Calculations on interstitial O near the interface of non-crystalline Al₂O₃ on β-Ga₂O₃(2̄01) (at a depth of 3.1 Å in amorphous Al₂O₃ from interface 1, bonded to 2 Al + 1 O for q = +2 and to 3 Al for q = -2) with HISS (remark: one site in one model; the same calculation in HSE06 missed its lab check) yield a transition level above valence band of β-Ga2O3 (0/-2) of 3.58 eV.
With ωB97M-V/SMD//B3LYP-D4 with no outer waters, we obtain for aqueous [Cr(C2H3N3)2(H2O)4]³⁺ (octahedral, quartet, ligand bound by 2 ring N, protonated at ring N ×2; ligand, in any protonation state: 1,2,4-triazole) a HOMO energy of -10.930 eV, a LUMO energy (may be a diffuse state) of -0.312 eV, a continuum solvation energy of -1625.7 kJ/mol and a dipole moment (about the center of mass) of 5.73 D.
Calculations on the reaction NH2N(CH3)2(g) → NH2* + N(CH3)2* (dissociative adsorption; NH2 goes to the Al rest atom and N(CH3)2 to the Al adatom) at an adatom and the nearest rest atom (bare Al and bare Al) on clean AlN(0001)-(2×2) surface with Al adatoms (simulation cell of area 1.00 nm²) with HSE06-D3(BJ)//r2SCAN+rVV10 (remark: not checked against measurements) yield an adsorption energy before reaction (negative if bound) of -1.87 eV and a reaction energy (from the separated reactants to the product) of -4.69 eV.
Calculations on an ordered substitutional alloy with Si occupying 1/16 of the Ge sites in Ge (Fd3̄m) (neutral Ge₁₅Si supercell, space group F4̄3m, (111)[112̄] shear, all other stress components relaxed) with DFT-r2SCAN yield a true shear stress (at 21% shear strain) of 6.16 GPa, a true shear stress (at 24.5% shear strain) of 6.34 GPa, a true shear stress (at 28% shear strain) of 6.40 GPa, a true shear stress (at 31.5% shear strain) of 6.37 GPa and a true shear stress (at 35% shear strain) of 6.22 GPa.
Calculations on gaseous Zr(OMe)4(NHMe2) (name: (dimethylamine)tetramethoxozirconium) with ωB97X-D3(BJ) yield a largest O-Zr-O angle of 118 degrees.
Calculations on the etch step PF3(g) → F (on 1 Al) + PF2 (on 1 Al and 1 O), with the surface's Al-O parted (PF3 breaking its P-F bond) on pristine α-Al₂O₃(0001) (in-plane cell area of 1.37 nm²) with transition-state theory on r2SCAN+rVV10 (remark: not checked against measurements) yield a log10 of the rate of crossing the barrier in s⁻¹ (from the gas at 1 Torr, per free site, 600 °C) of 3.5, a log10 of the rate constant of crossing the barrier in s⁻¹ (from the adsorbed state, 25 °C) of 7.0, a log10 of the rate constant of crossing the barrier in s⁻¹ (from the adsorbed state, 250 °C) of 9.0 and a log10 of the rate constant of crossing the barrier in s⁻¹ (from the adsorbed state, 600 °C) of 10.1.
Calculations on an H interstitial defect near the Al₂O₃–Al₀.₂₅Ga₀.₇₅N(0001) interface (amorphous Al₂O₃ side of interface 1, 5.1 Å in, Al₀.₂₅Ga₀.₇₅N Ga face (0001), bonds to 1 O when q = +1, to 2 Al when q = -1) with HISS (remark: one site in one model; the H stays a proton, with its electrons on the stack's own atoms; its depth differs with its charge; the same calculation in HSE06 missed its lab check) yield an effective correlation energy U (charge 0) of -3.64 eV.
With ωB97M-V with measured sublimation enthalpies, we obtain for the reaction MoCp2Cl2(g) + 2 SiH(CH3)3(g) → Mo(s) + 2 SiCl(CH3)3(g) + 2 CpH(g) (remark: this method missed its lab check) a reaction enthalpy at 298 K of -1.68 eV.
With CCSD(T)//ωB97X-D3(BJ), we obtain for gaseous VF5 (name: vanadium pentafluoride) (remark: not checked against measurements; a large triples correction) a vertical electron affinity of 3.66 eV, an adiabatic electron affinity of 4.23 eV and an anion vertical detachment energy of 4.66 eV.
Calculations on an Al atom occupying a Si lattice site paired with an Al atom occupying a Si lattice site in Si₂N₂O (Cmc2₁) (charge 0, spin 1, about C1 symmetry, nucleus: Si with 1 O at 1.61 Å and 3 N at 1.71 to 1.73 Å, 1.73 Å from the atom with the most spin) with PBEsol on HSE06 geometries yield a net spin on the atom (in its Voronoi cell) of 0.004 electrons.
Calculations on centrosymmetric tetragonal P42/nmc Hf₀.₅Zr₀.₅O₂ with S on 1.56% of the anion positions (zero stress, one Hf₁₆Zr₁₆O₆₃S special quasirandom structure (SQS)) with DFT-HSE06 (remark: not checked against measurements; the tetragonal cell is distorted, and is tetragonal only on average) yield a calculated band gap (counting any defect levels) of 4.93 eV.
Calculations on antisite Zn on the Ga sublattice paired with a W atom occupying an In lattice site in ZnGaInO₄ (P2/m) (Ga and Zn ordered in rows, charge 0, spin 1, on the In site with 6 O at a mean 2.19 Å, about Cs symmetry, nucleus: In with 6 O at 2.14 to 2.21 Å, 3.32 Å from the atom with the most spin, mean of 2 alike) with DFT-HSE06 (remark: sensitive to the k-mesh; the isotropic part lacks core polarization) yield a principal ¹¹⁵In hyperfine value (smallest in size) of 269 MHz, a principal ¹¹⁵In hyperfine value (middle in size) of 270 MHz and a principal ¹¹⁵In hyperfine value (largest in size) of 278 MHz.
Calculations on In impurity in NbSi₂ (P6₂22) (chemical-potential range limited by precipitation of the pure elements or by vacancies forming spontaneously, without other compounds as competing phases) with DFT-r2SCAN (remark: this method missed its lab check) yield an equilibrium activation energy of diffusion by Si vacancies, from its most stable site (Nb-rich) of 2.31 eV and an equilibrium activation energy of diffusion by Si vacancies, from its most stable site (Si-rich) of 3.11 eV.
With DFT-r2SCAN, we obtain for Ni migration by the interstitial mechanism in cubic Y2O3 (Ia-3) (path: the lowest for long-range travel, charge +2) (remark: the supercell may bias an open shell's anisotropy; not checked against measurements) a slope of the migration barrier with tensile biaxial strain in the (001) plane (minimum over orientations) of -53 meV/%, a slope of the migration barrier with tensile biaxial strain in the (001) plane (maximum over orientations) of -12 meV/%, a slope of the migration barrier with tensile strain under uniaxial stress along [110] (minimum over orientations) of -63 meV/% and a slope of the migration barrier with tensile strain under uniaxial stress along [110] (maximum over orientations) of 47 meV/%.
Calculations on N on O's site next to N on O's site in HfZrO4 (Pc) (polar orthorhombic phase, Hf and Zr in alternate (001) planes, charge +3, at a 3-fold site of O and a 4-fold site of O, C1 symmetry) with PBEsol at r2SCAN's lattice yield a bond length N-N (at the defect) of 1.179 Å.
Calculations on Al(CH₂CHCH₂)Cl₂ surface species on a NiAl(100) slab with aluminum termination with detailed balance with unit sticking on RPBE//rev-vdW-DF2 (remark: the same calculation in rev-vdW-DF2 missed its lab check on binding energies) yield a log10 of the desorption rate constant in s⁻¹ (200 °C) of -0.7, a log10 of the desorption rate constant in s⁻¹ (300 °C) of 2.8 and a log10 of the desorption rate constant in s⁻¹ (400 °C) of 5.3.
With LAK on r2SCAN geometries, we obtain for a Zn atom (neighbours O at 1.97, 2.04, 2.07 and 2.16 Å; H at 1.73 Å; nearest metal In at 2.99 Å; 1.52 Å from the defect) at an O vacancy holding one H (charge -1; as H on metal; the missing O was bonded to 1 In, 1 Ga and 1 Zn; nearest metals Zn at 1.5 Å, In at 2.1 Å, Ga at 2.5 Å, Zn at 3.3 Å and Zn at 3.4 Å) in a-In–Ga–Zn–O with cation ratio In:Ga:Zn = 5:1:3 (remark: such values missed their lab check; a learned potential made the glass; it may ionize in a larger cell; metals trap two of the electrons, and in HSE06 such forms are almost never as stable as charge +1) a quadrupole coupling C_Q of ⁶⁷Zn of 16.2 MHz and a field-gradient asymmetry η of 0.34.
With DFT-r2SCAN, we obtain for an In atom (with a share of the trapped electrons; neighbours O at 2.15, 2.23, 2.23 and 2.33 Å; nearest metal Zn at 2.97 Å; 1.74 Å from the defect) at an O vacancy (charge 0; the missing O was bonded to 1 In, 1 Ga and 2 Zn; nearest metals In at 1.7 Å, Zn at 1.9 Å, Zn at 2.2 Å, Ga at 2.6 Å and In at 3.6 Å) in amorphous In-Ga-Zn oxide (In:Ga:Zn = 3:2:1) (remark: not checked against measurements; a learned potential made the glass; includes a lasting rearrangement of the glass; with the core hole its sign may differ) an initial-state In 1s binding-energy shift (relative to its element's mean in the defect-free film) of 0.35 eV and an initial-state In 1s binding-energy shift (relative to the same atom without the defect) of 0.08 eV.
With DD-RSH-CAM, we obtain for Au on Al's site in Ga3AlP4 (P-43m) (an ordered alloy) (remark: spin-orbit coupling matters here, and is left out; less sure for a partly filled d or f shell) a transition level above valence band (+1/0) of 0.31 eV, a transition level below conduction band (+1/0) of 2.07 eV, a transition level above valence band (0/-1) of 0.86 eV, a transition level below conduction band (0/-1) of 1.52 eV, a transition level above valence band (-1/-2) of 1.22 eV and a transition level below conduction band (-1/-2) of 1.16 eV.
Calculations on a La atom occupying an Al lattice site in Al₃InP₄ (P4̄3m) (ordered alloy) with DFT-HSE06 (remark: less sure for a partly filled d or f shell; a charge may not be stable; the host's gap may be too narrow) yield a transition level above valence band (+1/0) of 0.04 eV and a transition level below conduction band (+1/0) of 2.36 eV.
Calculations on an In atom (bonded to 6 O at 2.09 to 2.36 Å) in amorphous ternary oxide containing indium and gallium in a mole ratio of 3 to 1 (defect-free, melt-quenched sample 8) with HSE06 on r2SCAN geometries (remark: such values missed their lab check, which had only other elements; a learned potential made the glass) yield a quadrupole coupling C_Q of ¹¹⁵In of -223 MHz.
Calculations on an O atom (bonded to 2 Ga and 1 Zn; 3.05 Å from the defect) at an O vacancy holding one H (charge +1; as H on metal; the missing O was bonded to 1 Ga and 2 Zn; nearest metals Ga at 1.7 Å, Zn at 1.9 Å, Zn at 3.3 Å, Zn at 3.3 Å and Ga at 3.3 Å) in amorphous ternary oxide containing gallium and zinc in a mole ratio of 1 to 2 with DFT-r2SCAN (remark: not checked against measurements; a learned potential made the glass; without the cell's charged background, about 0.2 eV higher per unit of positive charge; with the core hole its sign may differ) yield an initial-state O 1s binding-energy shift (relative to its element's mean in the defect-free film) of 0.34 eV and an initial-state O 1s binding-energy shift (relative to the same atom without the defect) of 0.04 eV.
Calculations on diffusion of the pair of substitutional Cl and a vacancy on Si sites in bulk tetragonal MoSi2 with DFT-PBEsol (remark: the same calculation in r2SCAN missed its lab check) yield a migration barrier of 1.41 eV.
With HSE06+D3(BJ)//r2SCAN+rVV10, we obtain for Bi4/MoS₂ monolayer, freestanding, with 1 in 16 top S atoms vacant (minimum-energy configuration found, non-reacted with the surface) (remark: the same calculation in r2SCAN+rVV10 missed its lab check) a binding energy per atom against free atoms (positive if bound) of 2.74 eV.
Calculations on Si₂H₆ on Si-terminated TaSi₂(101̄2) with 11.8 preadsorbed Si atoms per nm² (A = 1.53 nm²) with rev-vdW-DF2 (remark: this method missed its lab check on clean surfaces; an adsorbate has partly split; it may split as it lands; it binds differently on the clean surface) yield a change in adsorption energy from the clean surface (positive if weaker) of 0.93 eV.
Calculations on interstitial O paired with a Zr atom occupying a La lattice site in hexagonal La₂O₃ (charge state -1) with DFT-r2SCAN (remark: such values missed their lab check) yield an initial-state O 1s binding-energy shift from the perfect crystal (one atom 1.0 Å from the defect's centre) of -0.61 eV, an initial-state O 1s binding-energy shift from the perfect crystal (mean over 3 atoms 2.4 Å from the defect's centre) of 0.30 eV, an initial-state O 1s binding-energy shift from the perfect crystal (mean over 3 atoms 2.9 Å from the defect's centre) of -0.41 eV, an initial-state O 1s binding-energy shift from the perfect crystal (one atom 3.2 Å from the defect's centre) of 0.00 eV and an initial-state O 1s binding-energy shift from the perfect crystal (one atom 3.4 Å from the defect's centre) of -0.48 eV.
With DD-RSH-CAM, we obtain for an interstitial C atom in Al₇BN₈ (Cm) (ordered alloy) (remark: a lower state may be missing; this method missed its lab check on levels) a zero phonon line (hole capture at charge +1) of 3.05 eV, a relaxation energy (hole capture at charge +1) of 1.12 eV, a mean phonon energy (hole capture at charge +1) of 139 meV, a lower bound on the Huang Rhys factor (hole capture at charge +1) of 8.1, a classical barrier to nonradiative capture (hole capture at charge +1) of 0.83 eV and an emission peak if radiative (hole capture at charge +1) of 1.93 eV.
Calculations on Sn substituting for Ru at the Σ3 (112)[11̄0] symmetric tilt grain boundary in RuAl with the CsCl structure (1 solute atom per 0.87 nm²) with DFT-PBEsol (remark: not checked against measurements) yield a segregation energy from a substitutional site in bulk RuAl (negative if bound) (most stable site) of -0.57 eV.
Calculations on F on O's site next to interstitial H in HfO2 (Pca21) (charge -1, spin 1/2, on the O site with 3 Hf at a mean 2.10 Å, about C1 symmetry, nucleus: O with 3 Hf at 2.04 to 2.14 Å and 1 H at 2.31 Å, 2.14 Å from the atom with the most spin) with r2SCAN on HSE06 geometries (remark: this charge is never the stable one; the electron may be partly the host's own; in a test radical the isotropic part was over 25% off the all-electron value) yield an isotropic ¹⁷O hyperfine coupling a of -18.8 MHz and an axial ¹⁷O hyperfine coupling b (A∥ = a + 2b) of -5.83 MHz.
With PBEsol on HSE06 geometries, we obtain for a P atom occupying a Si lattice site paired with an Al atom occupying a Si lattice site in HfSiO₄ (I4₁/amd) (charge +1, spin 1/2, about Cs symmetry, nucleus: Hf with 8 O at 2.06 to 2.29 Å, 2.2 Å from the atom with the most spin) (remark: the isotropic part lacks core polarization) an isotropic ¹⁷⁷Hf hyperfine coupling a of -9.53 MHz and an axial ¹⁷⁷Hf hyperfine coupling b (A∥ = a + 2b) of -0.43 MHz.
With r2SCAN+rVV10, we obtain for the etch step SOCl2(g) → Cl (on 2 Zn) + SOCl (on 1 O and 1 Zn), with the surface's Zn-O formed, and Zn-O parted (SOCl2 breaking its S-Cl bond) on bare (101̄0) surface of wurtzite ZnO (in-plane cell area of 1.34 nm²) (remark: not checked against measurements; a lower product lies off this path) a reaction energy (from the separated reactants to the product) of -3.02 eV.
With DD-PBE0 on HSE06 geometries, we obtain for a Na atom occupying a Mg lattice site paired with a Na atom occupying a Mg lattice site in periclase (MgO) (charge -1, spin 1/2, about C2v symmetry, nucleus: O with 6 Mg at 2.11 to 2.19 Å, 2.64 Å from the atom with the most spin) (remark: HSE06, which gave the structure, may spread the hole too far) an isotropic ¹⁷O hyperfine coupling a of -25.4 MHz, an axial ¹⁷O hyperfine coupling b (A∥ = a + 2b) of -28.7 MHz, a quadrupole coupling eQVzz/h of ¹⁷O of -3.35 MHz and a net spin on the atom (in its Voronoi cell) of 0.170 electrons.